DFT results

formula; case; functional; remark; result
bare W(110) slab; "reaction HfCl4 → HfCl3* + Cl* at a full inhibitor layer of methanesulfonic acid (bound by MeSO3H → CH3SO3* + ½ H2; 6.1 per nm²), 1.48 nm² cell"; r2SCAN+rVV10; "not checked against measurements; an inhibitor lifts off the surface, over an unknown barrier; from a constrained structure, not a true saddle; includes a rearrangement of the surface; the inhibitors move aside, over an unknown barrier"; "transition-state energy (relative to the separated reactants) -0.50 eV; activation barrier (from the adsorbed state) 0.60 eV; shift of the transition-state energy by the inhibitor (inhibited less uninhibited surface, each at its best site) 2.52 eV"
amorphous SiO2 with 4.1×10¹⁴ OH/cm²; "reaction O-H* + RuO4 → O-RuO3(OH)* at a full inhibitor layer of methanesulfonic acid (bound by MeSO3H + OH* → CH3SO3* + H2O; 3.4 per nm²), less one molecule per cell,, 1.45 nm² cell"; HSE06-D3(BJ)//r2SCAN+rVV10; "not checked against measurements; one patch of a glass that a learned potential made; the slab has a lower form"; "transition-state energy (relative to the separated reactants) 0.99 eV; activation barrier (from the adsorbed state) 1.62 eV; shift of the transition-state energy by the inhibitor (inhibited less uninhibited surface, each at its best site) 0.18 eV; reaction energy (from the separated reactants to the adsorbed products) 0.73 eV"
bare Ru(0001) slab; "reaction [C6H5N]H* + AlEt3 → [C6H5N]AlEt2* + C2H6 (AlEt3 = triethylaluminium) at a full inhibitor layer of aniline (bound by aniline → C6H6N* + ½ H2; 1.9 per nm²), 1.57 nm² cell"; rev-vdW-DF2//r2SCAN+rVV10; "not checked against measurements; a higher saddle may lie on the way"; "transition-state energy (relative to the separated reactants) -0.53 eV; activation barrier (from the adsorbed state) 1.06 eV"
amorphous HfO2 with 6.7 OH per nm²; "reaction [C5H7O2]* + HfCp(NMe2)3 → NMe2* + [C5H7O2]Hf(C5H5)(NMe2)2* (HfCp(NMe2)3 = (cyclopentadienyl)tris(dimethylamido)hafnium) at a full inhibitor layer of acetylacetone (enol) (bound by Hacac + OH* → C5H7O2* + H2O; 3.3 per nm²), 1.19 nm² cell"; rev-vdW-DF2//r2SCAN+rVV10; "not checked against measurements; a higher saddle may lie on the way; from a constrained structure, not a true saddle; one patch of a glass that a learned potential made"; "transition-state energy (relative to the separated reactants) 1.66 eV; activation barrier (from the adsorbed state) 2.27 eV"
NH2/NH-terminated amorphous Si3N4 (4.3 NH2/nm², 4.3 NH/nm²); "reaction [C5H7O2]* + MoO2Br2 → Br* + [C5H7O2]MoO2Br at a full inhibitor layer of acetylacetone (enol) (bound by Hacac + NH2* → C5H7O2* + NH3; 3.4 per nm²), less one molecule per cell,, 1.16 nm² cell"; HSE06-D3(BJ)//r2SCAN+rVV10; "not checked against measurements; its edge-sharing tetrahedra may be unusually reactive; one patch of a glass that a learned potential made; the slab has a lower form"; "transition-state energy (relative to the separated reactants) 1.69 eV; activation barrier (from the adsorbed state) 2.67 eV; reaction energy (from the separated reactants to the adsorbed products) 0.24 eV; reaction energy (from the separated reactants to the separated products) 0.17 eV"
amorphous Al2O3 with 7.2×10¹⁴ OH/cm²; "reaction Mo(CO)6 → Mo(CO)5* + CO at a full inhibitor layer of butylamine (bound by BuNH2 + OH* → C4H10N* + H2O; 3.6 per nm²), less one molecule per cell,, 1.11 nm² cell"; optB88-vdW//r2SCAN+rVV10; "not checked against measurements; an unconfirmed saddle; one patch of a glass that a learned potential made; the slab has a lower form"; "transition-state energy (relative to the separated reactants) 0.26 eV; activation barrier (from the adsorbed state) 1.11 eV"
pristine (100) surface of TiN; "reaction HfCl4 → HfCl3* + Cl* at a full inhibitor layer of acetylacetone (enol) (bound by Hacac → C5H7O2* + ½ H2; 3.4 per nm²), 1.78 nm² cell"; rev-vdW-DF2//r2SCAN+rVV10; "not checked against measurements; from a constrained structure, not a true saddle"; "transition-state energy (relative to the separated reactants) 0.64 eV; activation barrier (from the adsorbed state) 0.97 eV; shift of the transition-state energy by the inhibitor (inhibited less uninhibited surface, each at its best site) 2.31 eV"
amorphous Ta2O5 with 4.7×10¹⁴ OH/cm²; reaction O-H* + Mo(C6H6)2 → O-Mo(C6H6)(C6H6·H)*, 1.27 nm² cell; optB88-vdW//r2SCAN+rVV10; "r2SCAN+rVV10 missed its lab check on barriers; a lower path may exist; a structure isn't fully relaxed; one patch of a glass that a learned potential made; the slab has a lower form"; transition-state energy (relative to the separated reactants) -0.23 eV
Si(111):H with one H per top Si; "etch step Cl(g) → Cl (on the site's own Si), with the surface's Si-Si (the named bond) parted (the first reaction of Cl• near the Si-Si back bond of (*Si)2SiCl2; once the site has reacted with 1 HCl), 1.15 nm² cell"; HSE06-D3(BJ)//r2SCAN+rVV10; "this method missed its lab check on barriers; a barrierless path may exist; another bond may react more easily; its electronic state is in doubt; semilocal DFT tends to lower or remove radicals' barriers; the etchant has already bound at the start; the path was followed in a higher electronic state; the saddle may be that of another motion; without the halogen atom's spin-orbit coupling"; transition-state energy (relative to the separated reactants) -0.83 eV
bare Cu(111) slab; "reaction HfCl4 → HfCl3* + Cl* at a full inhibitor layer of iodoethane (bound by EtI → C2H5* + I*; 2.7 per nm²), less one molecule per cell,, 1.48 nm² cell"; rev-vdW-DF2//r2SCAN+rVV10; not checked against measurements; "transition-state energy (relative to the separated reactants) -0.71 eV; activation barrier (from the adsorbed state) 0.24 eV; shift of the transition-state energy by the inhibitor (inhibited less uninhibited surface, each at its best site) -0.07 eV; reaction energy (from the separated reactants to the adsorbed products) -0.78 eV"
bare C54-TiSi2(001); "reaction MoO2Cl2 → MoO2Cl* + Cl* at a full inhibitor layer of acetylacetone (enol) (bound by Hacac → C5H7O2* + H*; 2.6 per nm²), 1.57 nm² cell"; r2SCAN+rVV10; "not checked against measurements; from a constrained structure, not a true saddle; the inhibitors move aside, over an unknown barrier; the slab has a lower form; the top may be a constrained point on the way into the layer"; transition-state energy (relative to the separated reactants) -0.90 eV